| Crystal | System | Functional | Remark | In 1s binding energy shift in the initial-state approximation, relative to the In mean in the pristine film [eV] | Initial-state In 1s core-level binding energy shift relative to the same atom in the defect-free structure [eV] |
|---|---|---|---|---|---|
| non-crystalline InGaZnO₄ formed by cooling at 3 kelvin per picosecond | In atom (bonded to 5 O; 3.94 Å from the defect) at interstitial H (charge -1; as H on metal; nearest metals Zn at 1.5 Å, Ga at 2.5 Å, Ga at 2.7 Å, In at 2.9 Å and Ga at 3.0 Å) | DFT-r2SCAN | not checked against measurements; a learned potential made the glass; usually not the lowest form at this charge; includes a lasting rearrangement of the glass; without the cell's charged background, about 0.2 eV higher per unit of positive charge; with the core hole its sign may differ | 0.33 | -0.13 |